We ran r2SCAN meta-GGA on Cr1 O7 P2 [P21] and found that its density ρ is 3.04 g/cc, its ΔE vs. competing phases is 10 meV atom⁻¹ and its cohesive energy of the solid is 5.25 eV/atom.

We ran r2SCAN meta-GGA on Ba1 Bi1 Lu1 O6 Sr1 [Pc] and found that its formation energy is -2.7 eV/atom.

We ran r2SCAN meta-GGA on Gd2S3-type scandia (no spin) and found that its calculated smallest valence-to-conduction band separation at the same k-point is 2.42 eV. Measurements on Sc2O3 (bixbyite, Ia-3) find a band gap of 6.3 eV.

When Ca1 Nb1 O4 [P-1] is calculated with HSE06 hybrid DFT, the ε∞ is 3.50, the frequency of the softest optical mode at the Brillouin-zone center is 117 cm⁻¹ and the top of the phonon spectrum at Γ with the LO–TO correction applied is 1048 cm⁻¹.